DFT results

Crystal  Space group  Theory  Calculated band gap [eV]  experiment
tetragonal Li2S4SiSn  I-42m  HSE06  2.57  -
rhombohedral platinum monosulfide (PtS)  R-3m  vdW-DF-cx  0.00  PtS (tetragonal, B17, P42/mmc): optical gap 0.8 eV (polycrystal)